Computed values

We ran transition-state theory on HSE06//r2SCAN+rVV10 on a single Cl adatom on monolayer WS2 (remark: the same calculation in r2SCAN+rVV10 missed its lab check on barriers; the prefactor is assumed, and may be tenfold off) and found that its k_hop per path along the easiest direction (T = 25 °C) is 1.6e+08 s⁻¹, its k_hop per path along the easiest direction (T = 100 °C) is 1.6e+09 s⁻¹, its k_hop per path along the easiest direction (T = 250 °C) is 2.6e+10 s⁻¹ and its k_hop per path along the easiest direction (T = 400 °C) is 1.3e+11 s⁻¹. When Si/1T-ZrS₂ monolayer (single adatom) is calculated with transition-state theory on HSE06//r2SCAN+rVV10 with r2SCAN+rVV10's prefactor (remark: the same calculation in r2SCAN+rVV10 missed its lab check on barriers; the program warned about an electronic state; may depend on the cell and k-mesh), the k_hop per path along the easiest direction (T = 25 °C) is 790 s⁻¹, the k_hop per path along the easiest direction (T = 100 °C) is 75000 s⁻¹, the k_hop per path along the easiest direction (T = 250 °C) is 1.3e+07 s⁻¹ and the k_hop per path along the easiest direction (T = 400 °C) is 2.4e+08 s⁻¹.